Calculated properties

Task: estimate the detailed balance with unit sticking on r²SCAN+rVV10//rev-vdW-DF2 result for SiCl3CH3 adsorbed on Si-terminated ZrSi2(021) (axes c < a < b) (remark: the same calculation in rev-vdW-DF2 missed its lab check on binding energies).
Answer: log10(k_d/s⁻¹) for desorption at 200 °C 12.2, log10(k_d/s⁻¹) for desorption at 300 °C 12.8 and log10(k_d/s⁻¹) for desorption at 400 °C 13.2

Task: estimate the DFT (r2SCAN) result for an O atom (bonded to 2 In and 1 Zn; 3.66 Å from the defect) at interstitial H (charge -1; as a hydroxyl; nearest metals Ga at 2.4 Å, In at 2.6 Å, In at 2.7 Å, In at 2.8 Å and In at 3.2 Å) in a-In–Ga–Zn–O with cation ratio In:Ga:Zn = 4:1:1 (remark: such values missed their lab check; a learned potential made the glass; metals trap two of the electrons, and in HSE06 such forms are almost never as stable as charge +1; includes a lasting rearrangement of the glass).
Answer: C_Q (e²qQ/h) of ¹⁷O 3.92 MHz and quadrupolar asymmetry parameter η_Q 0.89

Task: estimate the PBEsol on HSE06 geometries result for B on Si's site next to interstitial Si in diamond cubic Si (space group Fd-3m) (charge 0, spin 1/2, about Cs symmetry, nucleus: Si with 4 Si at 2.32 to 2.35 Å, 6.67 Å from the atom with the most spin) (remark: this charge is never the stable one).
Answer: Voronoi spin population of the atom 0.018 electrons

Task: estimate the HSE06 on r²SCAN+rVV10 geometries result for a free-standing Hf0.5Zr0.5O2 slab (parent phase: monoclinic P21/c, orientation: (010), cation layers: 6) (Hf and Zr in alternate planes, at -1.5% biaxial strain, bare) (remark: not checked against measurements; the k-mesh can miss a band edge).
Answer: ionisation energy I measured to the upper of the slab's two vacuum levels 9.14 eV, ionization energy of the surface with the lower vacuum level 9.11 eV, EA (higher-vacuum-level surface) 3.87 eV, electron affinity relative to the lower of the film's two vacuum levels 3.84 eV and computed band gap (counting any surface states) 5.27 eV

Q: What does r²SCAN+rVV10 give for the band of the bend of OH bonded to two Hf (the highest in wavenumber of 3 such; 3 modes per cell) at the reacting site before the step O-H* + HfCl4 → O-HfCl3* + HCl on hydroxyl-covered monoclinic HfO2(001) with 7.6 bridged OH groups per nm² (1.1 nm² cell) (remark: not checked against measurements)?
A: The infrared intensity I_⊥ (per cell, field perpendicular to the surface plane) is 3.0 km/mol.

Q: What does r²SCAN ΔSCF on r²SCAN+rVV10 geometries give for a surface Al atom (bonded to 6 Ru and 2 Al, and to Mo of the adsorbate; 0.3 Å below the adsorbate-free surface's top heavy atom) beside intact adsorbed MoCl5 on clean RuAl(110) surface (coverage 1.00 per nm²) (remark: its lab check passed, but had no case like this; its calibration, in a metal, may not carry over; at best metastable, as a reacted form is lower)?
A: The BE(Al 2p3/2) relative to the Fermi edge with single-line experimental calibration is 71.42 eV.

Q: What does ωB97X-D3(BJ) give for the product complex of the gas-phase ligand exchange RuF5 + Si2H6 → RuHF4 + SiH3SiH2F (quartet)?
A: The relative entropy at 298 K and 1 bar (vs. separated reactants) is -123.0 J/(mol K), the Hirshfeld partial charge summed over the first reactant's atoms is -0.25 e and the sum of atomic spin populations over the first reactant is 3.02.

Task: estimate the HSE06 on r²SCAN geometries (VASP) result for substitutional S on the C site at the (3,1) single Shockley stacking fault on the (0001) plane in hexagonal SiC (space group P6_3mc) (4H polytype, Zhdanov numbers counted towards the Si face, charge 0) (remark: not checked against measurements; a lower structure may be missing).
Answer: segregation energy E_seg from a hexagonal site in the bulk to the site nearest the stacking-fault plane (negative values indicate attraction) -0.030 eV and E_seg (lowest-energy site near the SF vs. bulk h site, negative = bound) -0.381 eV

Task: estimate the r²SCAN-D4//ωB97X-D3(BJ) result for the gas-phase DEA reaction IrO2Br + e⁻ → IrOBr + O⁻ (remark: not checked against measurements).
Answer: 0 K thermochemical threshold energy 3.85 eV

Task: estimate the LAK on r²SCAN geometries result for an O atom (neighbours In at 2.04 Å (which has 5 O), In at 2.07 Å (4 O), In at 2.25 Å (4 O); 3.54 Å from the defect) at an O vacancy (charge 0; the missing O was bonded to 2 In and 1 Ga; nearest metals In at 1.8 Å, In at 2.3 Å, Ga at 2.6 Å, Ga at 3.0 Å and Ga at 3.3 Å) in amorphous In-Ga-Zn oxide (In:Ga:Zn = 3:2:1) (remark: such values missed their lab check; a learned potential made the glass; it may ionize in a larger cell).
Answer: C_Q (e²qQ/h) of ¹⁷O 5.45 MHz and quadrupolar asymmetry parameter η_Q 0.56

Task: estimate the r²SCAN+rVV10 result for an unsupported 8-cation-layer ZrO2 (100) slab cleaved from the tetragonal P42/nmc phase (indexed on a 3.6 × 3.6 × 5.2 Å cell, with 2 × (O replaced by 2 F) on each face per 37 Å² cell) (remark: not checked against measurements).
Answer: surface energy per unit area (mean of both faces, relative to the crystal and free HF and H2O at 0 K) -0.31 J/m^2, E_rel w.r.t. bulk monoclinic P21/c, HF(g) and H2O(g) at 0 K -30.0 meV per cation, energy of the uncleaved crystal above the bulk monoclinic phase (space group P21/c) 60.9 meV per cation and magnitude of the vacuum-level offset between the two faces 0.00 eV

Q: What does r²SCAN+rVV10 give for lithium- and vanadium-codoped wurtzite AlN, with 16.7% and 16.7% of cation sites occupied, respectively (stress-free, one quasi-random Al32Li8V8N48 cell) (remark: only r2SCAN+rVV10 found the lowest electronic state)?
A: The unit-cell volume per cation site is 21.23 Å3, the c/a axial ratio is 1.564 and the ⟨u⟩ is 0.3976.

Task: estimate the DFT (r2SCAN) result for the Σ7 (41-50) twin boundary in WC-type MoP (remark: not checked against measurements).
Answer: W_sep (to plain, relaxed crystal faces) 3.88 J/m^2 and bulk work of separation W_sep for the same planes as the GB 5.08 J/m^2

Task: estimate the B2GP-PLYP-D3(BJ)//ωB97X-D3(BJ) result for the gas-phase dissociative electron attachment e⁻ + HfCp2Me → HfCp2 + CH3⁻ (remark: not checked against measurements; a ground state's spin is unsure).
Answer: 0 K thermochemical threshold energy 3.26 eV

Q: What does r²SCAN+rVV10 give for NH2 on clean Cu2O(111) (coverage 0.81 per nm², intact) (remark: distant slab atoms move, so it may depend on the cell's size; the surface is metastable, as it has a lower form)?
A: The shortest N(adsorbate)-Cu(surface) bond length is 1.85 angstrom and the largest change in N-H bond length on adsorption is -0.011 angstrom.

Task: estimate the r²SCAN+rVV10 result for Zr-doped layered hexagonal AlN with charge-compensating cation vacancies (Zr on 12.5%, vacancies on 4.17% of cation sites), layers held flat (stress-free, one quasi-random Al40Zr6N48 cell).
Answer: CN_eff(Al) 4.5, average bond length of Al 1.949 angstrom, CN_eff(Zr) 4.7, average bond length of Zr 2.089 angstrom, CN_eff(N) 4.3 and average bond length of N 1.964 angstrom

Q: What does transition-state theory on r²SCAN+rVV10 give for (cyclopentadienyl)tris(dimethylamido)hafnium adsorbed on a full inhibitor layer of 2,2,6,6-tetramethyl-3,5-heptanedione (enol) (bound by Hthd → C11H19O2* + ½ H2; 1.9 per nm²), less one molecule per cell, on clean (0001) surface of ruthenium (1.57 nm² cell, gas at 10 Pa) (remark: not checked against measurements; with estimated vibrations)?
A: The log10 of the equilibrium fractional coverage by the intact molecule at 250 °C, ignoring reactions is 0.0.

Task: estimate the HSE06 on r²SCAN+rVV10 geometries result for h-BN-like AlN with 41.7% Sc substitution on the cation sublattice, layers constrained to be planar (clamped to the wurtzite phase's (0001) plane at -2% biaxial strain, one quasi-random Al28Sc20N48 cell) (remark: this method missed its lab check).
Answer: computed band gap (counting any defect levels) 2.31 eV

Task: estimate the rev-vdW-DF2 with HSE06 band edges result for the Ti_i defect in α-GeTe (with the pure elements as reservoirs) (remark: a lower state may be missing; not checked against measurements).
Answer: formation energy with the Fermi level at midgap 0.65 eV and ground-state defect charge for E_F − E_V = E_g/2 1 e

Task: estimate the r²SCAN+rVV10//rev-vdW-DF2 result for CH2CCHCCH on Al/Ir-terminated IrAl(110) (remark: the same calculation in rev-vdW-DF2 missed its lab check).
Answer: E_ad (negative = bound) -4.08 eV and E_form using CH4 gas and H2 gas as references 6.25 eV

Q: What does unimolecular rate theory on r²SCAN-D4//PBE0-D3(BJ) give for gaseous NHCHCHNH (10 Pa in 100 Pa of N2) (remark: the same calculation in ωB97M-V missed its lab check on main-group rates; faster routes may be missing)?
A: The upper bound on the total one-step unimolecular decomposition rate constant, as log10(k/s⁻¹), at 100 °C is -33.1, the upper bound on the total one-step unimolecular decomposition rate constant, as log10(k/s⁻¹), at 200 °C is -22.4, the upper bound on the total one-step unimolecular decomposition rate constant, as log10(k/s⁻¹), at 300 °C is -15.5, the upper bound on the total one-step unimolecular decomposition rate constant, as log10(k/s⁻¹), at 400 °C is -10.7 and the T(k_tot,upper = 0.01 s⁻¹) for one-step unimolecular decomposition is 740 °C.

Task: estimate the HSE06 on r²SCAN geometries result for an O atom (bonded to 2 In and 2 Ga; 3.36 Å from the defect) at interstitial H (charge -1; as H on metal; nearest metals Ga at 1.5 Å, Zn at 2.6 Å, Ga at 3.0 Å, Ga at 3.0 Å and Ga at 3.1 Å) in a-In–Ga–Zn–O with cation ratio In:Ga:Zn = 1:3:2 (remark: such values missed their lab check; a learned potential made the glass; usually not the lowest form at this charge).
Answer: C_Q (e²qQ/h) of ¹⁷O -0.62 MHz

Task: estimate the DFT-LDA result for perovskite CdTiO3 (stress-free, space group Pna21, pseudocubic axes a ≤ b ≤ c, single domain at 0 K and fixed strain) (remark: the same calculation in r2SCAN+rVV10 missed its lab check; the cell is polar, so this may be a frozen ferroelectric's response).
Answer: static κ along the a axis 176, static relative permittivity along the b axis 176 and static dielectric constant along c 134

Task: estimate the hybrid DFT (HSE06) result for AlN (wurtzite), Ga content 8.33% of cation sites (stress-free, one quasi-random Al44Ga4N48 cell).
Answer: longitudinal bulk acoustic wave velocity along the c axis, open circuit 10.79 km s⁻¹

Task: estimate the r²SCAN+rVV10 result for N2 on hydroxylated wz-ZnO(10-10) (3.0 terminal OH, 3.0 bridging OH, 3.0 H2O per nm²) (coverage 0.75 per nm², intact) (remark: not checked against measurements).
Answer: energy of adsorption, negative when adsorption is favorable -0.18 eV

Task: estimate the DFT (r2SCAN) result for ZB AlN containing 16.7% boron and 16.7% yttrium (cation basis) (stress-free, one quasi-random Al32B8Y8N48 cell) (remark: not checked against measurements).
Answer: relative energy with respect to the wurtzite phase 65.1 meV per formula unit

Q: What does HSE06 ΔSCF give for an O atom (bonded to 2 Si at 1.57 Å with an angle of 174°; 6.0 Å into the amorphous SiO2 from the interface) in a stack of bilayer of a-HfO2 on top of a-SiO2 (remark: atoms' shifts narrowly missed their lab check; one small model of the interface; includes this model's interface dipole)?
A: The O 1s core-level shift with respect to the mean binding energy in the a-HfO2 interior is 1.60 eV.

Q: What does unimolecular rate theory on ωB97M(2)//PBE0-D3(BJ) give for gaseous Hacac (10 Pa in 100 Pa of N2, Hacac: acetylacetone (enol)) (remark: the same calculation in ωB97M-V missed its lab check on main-group rates; faster routes may be missing)?
A: The upper bound on the total one-step unimolecular decomposition rate constant, as log10(k/s⁻¹), at 100 °C is -34.4, the upper bound on the total one-step unimolecular decomposition rate constant, as log10(k/s⁻¹), at 200 °C is -23.2, the upper bound on the total one-step unimolecular decomposition rate constant, as log10(k/s⁻¹), at 300 °C is -15.9, the upper bound on the total one-step unimolecular decomposition rate constant, as log10(k/s⁻¹), at 400 °C is -10.8 and the T(k_tot,upper = 0.01 s⁻¹) for one-step unimolecular decomposition is 685 °C.

Task: estimate the PBEsol + Boltzmann transport with a constant relaxation time result for rhombohedral ordered Mg0.75Hg0.25 (space group R32) (r2SCAN structure) (remark: the same calculation in r2SCAN missed its lab check on Hall coefficients for a constant mean free path; the mean Hall coefficient's sign depends on the scattering that is assumed).
Answer: ordinary Hall coefficient for B ∥ a and ω_cτ ≪ 1 at 295 K (R_H < 0 for electrons) 0.062 ×10⁻¹⁰ m³/C, weak-field ordinary Hall constant at 295 K for a c-axis field (positive if hole-like) 2.14 ×10⁻¹⁰ m³/C and low-field ordinary Hall constant at 295 K, averaged over field directions (positive if hole-like) 0.756 ×10⁻¹⁰ m³/C

Q: What does r²SCAN+rVV10 give for the clean W-terminated WC(0001) surface with an adsorbed Ti_4 cluster (unreacted with the surface) (remark: this method missed its lab check; the program warned about an electronic state)?
A: The energy of the heaped or upright form less the flat-lying form is 2.14 eV.

Task: estimate the B2GP-PLYP-D3(BJ)//ωB97X-D3(BJ) result for the gas-phase dissociative ionization e⁻ + InBr3(thf) → InBr2(thf)⁺ + Br + 2 e⁻ (thf: tetrahydrofuran) (remark: not checked against measurements).
Answer: 0 K thermochemical threshold energy 9.99 eV

Q: What does LAK ΔSCF on r²SCAN geometries give for a Ga atom (with a share of the trapped electrons; neighbours O at 1.81, 1.83 and 1.96 Å; nearest metal Ga at 2.60 Å; 1.56 Å from the defect) at an O vacancy (charge 0; the missing O was bonded to 2 Ga and 1 Zn; nearest metals Ga at 1.6 Å, Ga at 1.6 Å, Zn at 2.0 Å, Zn at 3.8 Å and In at 3.8 Å) in a-InGaZnO4 (remark: not checked against measurements; a learned potential made the glass)?
A: The Ga 2p core-level shift (CLS) from the mean Ga binding energy in the pristine film is -0.10 eV.